| Crystal | Space group | Case | Method | Remark | Interatomic distance for the most elongated Ru–Ru neighbor pair under 12.5% tensile strain [Å] | Interatomic distance for the most elongated Ru–Ru neighbor pair under 15% tensile strain [Å] | Interatomic distance for the most elongated Ru–Ru neighbor pair under 17.5% tensile strain [Å] |
|---|---|---|---|---|---|---|---|
| Ru | P6_3/mmc | ordered alloy with Ga substituting for 1 of 16 Ru atoms, Ru15Ga (P-6m2), uncharged cell, stretched in the [0001] direction with all other strains free to relax | r²SCAN | run without spin, though a magnetic state lies lower at the highest stress | 3.006 | 3.098 | 3.188 |